| Formula | Case | Method | Result |
|---|---|---|---|
| TaS2 (tantalum disulphide) | 2D slab, parallel-stacked bilayer, S on top of S | LDA | electronic DOS in a window of about ±0.2 eV centered on the Fermi energy 0.740 states/eV per atom; adhesion energy between the two layers 0.183 J m⁻² |
| NbS2 | sheet, two layers, parallel, S over S | GGA-PBEsol | electronic DOS in a window of about ±0.2 eV centered on the Fermi energy 0.831 states/eV per atom |